Simulation summary

Calculations on FeCoNi (C2/m) with LDA yield a mean atomic volume of 10.0 Å3/atom.

Calculations on the tetragonal cesium superoxide(100) surface (I4/mmm) (slab thickness = 6.7 Å) with r²SCAN (remark: doubtful: it includes the strain energy of another functional's geometry) yield a γ_surf of 0.24 J/m².